Computed values

Within DFT-HSE06, V_O near the orthorhombic HfO₂(100)/amorphous SiO₂ interface (at a depth of 0.7 Å in orthorhombic HfO₂, measured from interface 1) (remark: one site in one model; the defect moves or rebonds away from this site; this method missed its lab check) is found to have an Et − EV (+2/0, o-HfO₂) of 5.26 eV. interstitial H near the interface of orthorhombic HfO2(100) on amorphous Al2O3 (6.3 Å into the orthorhombic HfO2 from interface 2, bonded to 1 O at charge +1, bonded to 2 Hf at charge -1) was studied in HISS (remark: one site in one model; a metastable level in HSE06; the H stays a proton, with its electrons on the stack's own atoms; the same calculation in HSE06 missed its lab check), where its Et − EV (0/-1, o-HfO₂) equals 2.88 eV.